Computed values

According to rev-vdW-DF2, the TS geometry for migration of atomic chlorine into the NiSi2(111) surface terminated by Si (2.0 Cl atoms/nm², between its most stable site up to 2.58 Å deep and that 2.58 to 5.16 Å deep) (remark: a whole plane shifted sideways, so it may depend on the slab's size) has a frequency ν of the softer of the two Cl vibrations perpendicular to the diffusion path, host held fixed of 250 1/cm and a frozen-host vibration frequency of the chlorine atom for the harder of its two modes transverse to the path of 351 1/cm.
According to r2SCAN, an additional Cl atom in a-Ti42Si8N50 (in one cell, at the most stable site, with nearby atoms Ti 2.44, Ti 2.55, Ti 2.62, Ti 2.75 Å away) (remark: a most stable site has a host atom moved to another place, and a lower one may have been missed; a learned potential made the glass) has a lowest of the three local vibrational mode (LVM) frequencies of Cl in the frozen host of 152 1/cm, a median of the three chlorine vibration frequencies in the frozen-host approximation of 243 1/cm and a Cl vibrational frequency (frozen host, highest of three modes) of 311 1/cm.
According to rev-vdW-DF2, atomic Cl on the stepped Mo(321) surface (1.8 Cl atoms/nm², most stable site) has a smallest of the three chlorine vibration frequencies in the rigid-lattice approximation of 69 1/cm, a frequency ν of the second stiffest of the three localized Cl modes with the host held fixed of 158 1/cm and a Cl vibrational frequency (highest of three modes, frozen lattice) of 271 1/cm.
At the rev-vdW-DF2 level, subsurface chlorine occupying an interstitial position in Rh(100) (1.7 Cl atoms/nm², most stable site 2.15 to 4.3 Å deep) (remark: a host atom moved far off its site) shows a smallest of the three chlorine vibration frequencies in the rigid-lattice approximation of 210 1/cm, a frequency ν of the second stiffest of the three localized Cl modes with the host held fixed of 212 1/cm and a Cl vibrational frequency (highest of three modes, frozen lattice) of 342 1/cm.